DFT (PBEsol) gives a Se substitutional on As in Mg2AsH [P4/mmm, no. 123] (1 in 8) a density of states within about 0.4 eV of the Fermi energy of 0.067 states/eV per atom.
rSCAN predicts that a Mn substitutional on Ni in nickel thallium sulfide Ni2TlS2 [I4/mmm, no. 139] (1 in 10) has a density of states within about 0.4 eV of the Fermi energy of 0.814 states/eV per atom, a spin polarization near the Fermi level of -17.38 %, a total spin magnetic moment of the cell of 0.729 μ_B and a largest local magnetic moment (spin contribution) of 3.013 μ_B.
DFT (PBEsol) predicts that the copper rhodium selenide CuRh2Se4 [I41/amd, no. 141] has a density of states within about 0.4 eV of the Fermi energy of 0.440 states/eV per atom.
rev-vdW-DF2 gives the neutral Hf self-interstitial in hafnium titanium selenide HfTiSe4 [P-3m1, no. 164] (24-atom cell) a density of states within about 0.4 eV of the Fermi energy of 0.414 states/eV per atom.
rev-vdW-DF2 gives the barium bismuth arsenide Ba4BiAs [Cmcm, no. 63] a density of states within about 0.4 eV of the Fermi energy of 0.547 states/eV per atom.
DFT-LDA gives TaNb3As4P4 [Cm, no. 8] a density of states within about 0.4 eV of the Fermi energy of 0.145 states/eV per atom.
DFT (PBE) gives a P substitutional on C (site 1 of 6) in TaSiC2 [P3m1, no. 156] (1 in 24) a density of states within about 0.4 eV of the Fermi energy of 0.170 states/eV per atom.
DFT (PBEsol) predicts that a Ti substitutional on Hf in magnesium hafnium boride MgHfB4 [Pmmm, no. 47] (25% Ti) has a density of states within about 0.4 eV of the Fermi energy of 0.232 states/eV per atom.